First-principles data

According to r²SCAN, Nd2Re3Si5 (P4/mnc) has a rigidity modulus of 91.1 GPa, a modulus of elasticity of 231 GPa, a negative ratio of transverse to axial strain of 0.27, a mass density of 9.49 g/cm^3, a bulk modulus −V(∂P/∂V) of 160 GPa and a universal elastic anisotropy index of 0.32.